First-principles data

AlN (aluminum nitride), Ag on the Al site, charge -1, spin 1/2, about C3v symmetry, nucleus: N with 3 Al at 1.81 to 1.84 Å and 1 Ag at 2.18 Å, 3.49 Å from the atom with the most spin, mean of 3 alike; DD-PBE0 on HSE06 geometries; ¹⁴N isotropic hyperfine coupling constant: 3.03 MHz; ¹⁴N dipolar HFCC A_dip (A∥ = A_iso + 2A_dip): 3.51 MHz; ¹⁴N quadrupole coupling constant e²qQ/h: 1.02 MHz; local spin population from Voronoi analysis: 0.065 electrons